Simulation summary

| Crystal | Space group | Case | Theory | Remark | Average volume per atom [Å³ per atom] |
|---|---|---|---|---|---|
| rhombohedral nickel trialuminide (NiAl₃) | R3̄m, no. 166 | - | EAM (force field) | doubtful: it relaxed to a cell whose proportions differ from the given one's by over 8% | 14 |
| hexagonal ZrSiC₂ | P6₃mc, no. 186 | - | PET-OMat-S+D3(BJ) (machine-learned potential) | - | 13 |
| monoclinic Zn₈S₂Se₃Te₃ | Pm, no. 6 | -1.5% (001) biaxial strain | CHGNet 0.3.0+D3(BJ) (machine-learned potential) | - | 23 |
| tetragonal Sr₂Ti₂P₂OF₂ | I4/mmm, no. 139 | - | SevenNet-0 (machine-learned potential) | - | 16 |